crystal & space group & case & theory & remark & result \\
\hline
gas-phase oxidative addition Ru(PhEt) + SiHCl3 → RuH(SiCl3)(PhEt) & - & PhEt: ethylbenzene & collision theory for hard spheres 5 Å across & not checked against measurements; no saddle was found, and the real rate may be far lower; needs a change of spin, so may be far slower; may be far slower at low pressure & log10 k (upper bound, k in cm³ molecule⁻¹ s⁻¹, singlet path, high-pressure limit, 100 °C) -9.6; log10 k (upper bound, k in cm³ molecule⁻¹ s⁻¹, singlet path, high-pressure limit, 200 °C) -9.6; log10 k (upper bound, k in cm³ molecule⁻¹ s⁻¹, singlet path, high-pressure limit, 300 °C) -9.5; log10 k (upper bound, k in cm³ molecule⁻¹ s⁻¹, singlet path, high-pressure limit, 400 °C) -9.5 \\
3C-carborundum & No. 216 & $\mathrm{Al_{Si}}$, net spin 1 μB at charge 0 and 0 μB at charge -1 & hybrid DFT (HSE06) & such energies were too low in their lab check & vertical emission energy for radiative capture of an electron by the defect in charge state 0 1.74 eV; E$_{opt}$ (vertical), hole photoionization to the valence band from charge 0 0.49 eV \\
GaP (F-43m) with Mg on 3.12% of the Ga sites (7.7×10²⁰ cm⁻³) & - & periodic array of neutral dopants, at the undoped r2SCAN lattice, no spin-orbit coupling & DFT (r2SCAN) & not checked against measurements & L-valley energy relative to the conduction band minimum in the undoped host 0.184 eV; doping-induced shift of the L valley relative to the conduction band edge -0.006 eV; position of the Γ conduction-band minimum relative to E$_{c}$ before doping 0.486 eV; Δ(E$_{Γ}$ − E$_{c}$) of the Γ conduction valley on doping 0.021 eV \\
VN (vanadium(III) nitride) & No. 187 & palladium diffusing by the vacancy mechanism, on V's site, paired with a vacancy of V & optB86b-vdW on r2SCAN geometries & the same calculation in r2SCAN missed its lab check; a structure wasn't relaxed in its final electronic state & diffusion activation energy at constant vacancy concentration 2.34 eV \\
H$_{3}$PO$_{4}$-assisted hydrolysis of the Si–N bond of SiF$_{2}$-NH in the SiF$_{2}$NH(SiH$_{2}$NH) ring (a silicon nitride cluster model) in aqueous solution & - & 3 further explicit waters, etchant at 1 mol/L, associative path & r2SCAN-D4/SMD//B3LYP-D4 & this method missed its lab check & G$_{rel}$ of the 3rd intermediate (adduct, T = 25 °C, zero at isolated reactants) -43.7 kJ/mol; Gibbs free energy of the fourth intermediate (adduct) relative to the separated reactants at 25 °C -40.0 kJ/mol; G$_{rel}$ of the 5th intermediate (adduct, T = 25 °C, referenced to separated reactants) -32.2 kJ/mol; Gibbs free energy at 25 °C of the fifth transition structure (breaking Si–O bond) referenced to the infinitely separated reactants -23.7 kJ/mol; free energy of the sixth intermediate, an adduct, with respect to the isolated reactants at 25 °C -66.3 kJ/mol; ΔG‡ of the Si-N bond-breaking transition state TS6 with respect to the separated reactants at 25 °C -64.3 kJ/mol \\
bare Si(100)-p(2×2) surface with asymmetric dimers & - & one impact of a neutral 50 eV Ne atom, incident along the normal, on a line that passes 1.79 Å from Si at the top and 0.84 Å from Si 1.4 Å below the top, slab at 0 K, depths below the host's highest atom, negative above it & r2SCAN molecular dynamics & one trajectory, not a mean & ΔE$_{pot}$ at 17.9 fs 14.59 eV; ΔE$_{pot}$ at 19.4 fs 13.83 eV; ΔE$_{pot}$ at 47.3 fs 14.44 eV; ΔE$_{pot}$ at 101.3 fs 34.43 eV; ΔE$_{pot}$ at 299.3 fs 28.05 eV; ΔE$_{pot}$ at 542.3 fs 20.61 eV \\
second intermediate in the aqueous cleavage of the Si-O bond of Si(OSi(OH)3)2(OH)-OSi(OH)3 (a cluster model of SiO2) by water (helped by H3PO4) & - & 3 further explicit waters, etchant at 1 mol/L, associative path; at this point: adduct & ωB97M-V/SMD//B3LYP-D4 & - & Wiberg bond index of the Si–O bond to the leaving group 0.41; IAO partial charge of the central Si 1.91 e; leaving O atom charge (IAO) -0.85 e \\
a-InGaZnO (In:Ga:Zn = 3:1:1) & - & O atom (bonded to 3 In and 1 Ga; 2.94 Å from the defect) at an O vacancy holding one H (charge -1; as H on metal; the missing O was bonded to 2 In and 2 Zn; nearest metals Zn at 1.9 Å, In at 2.2 Å, In at 2.3 Å, Zn at 2.3 Å and Zn at 3.0 Å) & LAK on r2SCAN geometries & such values missed their lab check; a learned potential made the glass; it may ionize in a larger cell; metals trap two of the electrons, and in HSE06 such forms are almost never as stable as charge +1 & ¹⁷O QCC (C_Q) -1.18 MHz \\
GaN (gallium mononitride) & No. 186 & brittle cleavage along a (10$\bar{1}$0) sheet of Sc solutes occupying Ga lattice sites, wurtzite structure, 1.51 Sc per nm² or 1 per 4 primitive cells of the plane, neutral cell, cut between atomic planes 1.84 Å apart, with Ga and N outermost on both sides & r2SCAN+rVV10 on r2SCAN geometries & not checked against measurements & change in unrelaxed cleavage energy per Sc atom with respect to the pristine crystal -0.54 eV; critical stress σ$_{c}$ for rigid cleavage, estimated at the r²SCAN peak-stress opening 37.0 GPa; relative change in cohesive strength vs. the pure crystal (estimated at the r2SCAN peak-stress separation) -4.0 % \\
GaAlAs$_{2}$ in the P-4m2 structure with 6.25% Se occupancy of the As sublattice (1.4×10²¹ cm⁻³) & - & ordered alloy, periodic array of neutral dopants, at the undoped r2SCAN lattice, no spin-orbit coupling & DFT (r2SCAN) & the same calculation in HSE06 missed its lab check; the sampled k-points may miss some valleys & Fermi level position above the VBM 1.997 eV; optical band gap widening 0.501 eV; electron Drude effective mass 0.376 m_0; Drude plasma frequency 2.24 eV \\
gaseous InMe(hfac) & - & name: (hexafluoroacetylacetonato)(methyl)indium & binary-encounter-Bethe (BEB) theory on G0W0 levels//ωB97X-D3(BJ) & not checked against measurements & electron-impact total ionization cross section (TICS) at 70 eV 24.4 Å²; electron-impact total ionization cross section (TICS) at 100 eV 25.4 Å²; electron-impact total ionization cross section (TICS) at 200 eV 22.3 Å²; electron-impact total ionization cross section (TICS) at 500 eV 14.3 Å²; electron-impact total ionization cross section (TICS) at 1000 eV 9.03 Å² \\
Co (cobalt metal) & No. 225 & [011] step on the (100) surface, unreconstructed, one layer high, from the vicinal (11 -1 1) surface with terraces 13.5 Å wide, for the Co atom with 10 neighbours within 2.94 Å & DFT-PBEsol & - & outward displacement from the bulk position normal to the vicinal surface 0.03 Å; mean bond strain with respect to the bulk crystal -0.3 %; centre of gravity of the occupied d states referenced to the Fermi energy -2.16 eV; magnetic moment on the atom 1.69 μ_B \\